## wurtzite BP in P63mc, carriers: holes, per-atom: 0.1
r²SCAN results
r2SCAN superconducting transition temperature at a doping of 0.1 holes per atom: 0.8 K
superconducting T_c from an anisotropic r2SCAN calculation at a hole concentration of 0.1 per atom: 0.8 K
r2SCAN electron-phonon coupling constant λ at a doping of 0.1 holes per atom: 0.34
logarithmic average phonon frequency ω_log at 0.1 holes per atom in r2SCAN: 59.3 meV